First-principles data

formula  symmetry  method  remark  result
tetragonal hafnium oxide (101) grown on germanium(111), lattice match 2  -  r²SCAN+rVV10  -  work of separation 1.04 J/m²; shortest distance across 1.90 Å; interface dipole -1.03 eV
Ca3SiO(100)/beryllium sulfide (110) junction  -  r²SCAN+rVV10 with HSE06 band edges  -  valence offset (film less substrate) 3.54 eV; conduction offset (film less substrate) 0.0112 eV
Pd(001) on ZnGa2O4(001) (spinel structure)  -  r²SCAN+rVV10  this method failed a lab check: a work of adhesion's change between two substrates  work of separation 1.46 J/m²; work of adhesion (at most twice the metal's surface energy) 1.46 J/m²; contact angle 108 degrees
amorphous AlLaO3 on GaN  -  r²SCAN with hybrid band edges  a learned potential made the glass; this method failed a lab check: barrier for electrons  electron barrier 2.09 eV
amorphous Al0.6Si0.4O1.03N0.44 on 4H-SiC  -  r²SCAN with hybrid band edges  a learned potential made the glass  hole barrier 2.00 eV
P63/mmc Zr2InN(0001) on Fd-3m ZnGa2O4(111)  -  r²SCAN+rVV10  -  shortest distance across 2.15 Å; interface dipole 3.11 eV
P-421c Pd4Se(100) on P42/mnm SnO2(100)  -  r²SCAN+rVV10  this method failed a lab check: work of separation  work of separation 1.18 J/m²
P63/mmc Ti3Al(0001) on P6/mmm LaGa2(0001)  -  r²SCAN+rVV10  -  work of separation 3.30 J/m²; shortest distance across 2.57 Å; contact potential 0.0412 eV
interface of In0.0625Ga0.9375As0.6875P0.3125 with In0.25Al0.75P, coherently strained to (001)-oriented GaAs  -  HSE06 + spin-orbit coupling  -  electron barrier from the first layer into the second -0.149 eV; hole barrier from the first layer into the second 0.724 eV; calculated first layer's gap 1.47 eV; calculated second layer's gap 2.05 eV
P2/c ZnWO4(110) on I-42d AgAlTe2(110)  -  r²SCAN+rVV10  -  work of separation 0.592 J/m²; shortest distance across 1.80 Å; interface dipole 0.152 eV
trigonal Cd3 F7 Sb3 Sr5  P3  r²SCAN+rVV10  -  volume 23.1 Å³/atom
tin selenide (100) [Pnma] contacted by ruthenium aluminide (110)  -  r²SCAN+rVV10 with HSE06 band edges  this method failed a lab check: a barrier's change between two metals on one substrate  electron barrier 0.147 eV; hole barrier 0.836 eV
lanthanum oxyorthosilicate (100)/gadolinium tantalate (010) junction  -  r²SCAN+rVV10 with HSE06 band edges  4f levels left out  valence offset (film less substrate) 0.349 eV; conduction offset (film less substrate) 0.989 eV
zirconium(10-10) grown on calcium oxide (100)  -  r²SCAN+rVV10  -  shortest distance across 2.20 Å; interface dipole 3.08 eV
Fm-3m Li2S(110) on P-4m2 InGaP2(112) [zincblende (110)]  -  r²SCAN+rVV10  -  work of separation 1.22 J/m²; shortest distance across 2.45 Å; interface dipole -1.24 eV
F-43m CdTe(100) on Aea2 Si2CN4(100)  -  r²SCAN+rVV10 with HSE06 band edges  -  valence offset (film less substrate) 1.39 eV; conduction offset (film less substrate) -3.09 eV
beryllium oxide (11-20) grown on Sr4As2O(101), lattice match 2  -  r²SCAN+rVV10  -  work of separation 0.562 J/m²; shortest distance across 1.52 Å; interface dipole 1.02 eV
P63/mmc Tm(0001) on P63mc AlN(10-10), fit 3  -  r²SCAN+rVV10  this method failed a lab check: work of separation  work of separation 2.76 J/m²
zirconium carbide/indium phosphide (110) interface  -  r2SCAN  -  interface energy 0.384 J/m²
β-In0.25Ga1.75O3/β-Al0.75Ga1.25O3 on β-Ga2O3(010)  -  a dielectric-dependent hybrid + spin-orbit coupling  -  electron barrier from the first layer into the second 1.01 eV; calculated first layer's gap 4.85 eV; calculated second layer's gap 5.78 eV
potassium chloride (100) contacted by platinum(111), lattice match 2  -  r²SCAN+rVV10 with HSE06 band edges  this method failed a lab check: a barrier's change between two metals on one substrate  electron barrier 3.64 eV; hole barrier 2.95 eV
PbTiO3/CaHfO3 on GdScO3(001)  -  a dielectric-dependent hybrid + spin-orbit coupling  -  hole barrier from the first layer into the second 1.42 eV; calculated first layer's gap 2.42 eV; calculated second layer's gap 6.71 eV
Fm-3m MgO(100) on P63/mmc MoTe2(0001)  -  r²SCAN+rVV10  -  work of separation 0.419 J/m²; shortest distance across 3.25 Å; interface dipole -0.0145 eV
lithium iodide (110) grown on cuprous oxide (110)  -  r²SCAN+rVV10  -  shortest distance across 1.84 Å; interface dipole 0.205 eV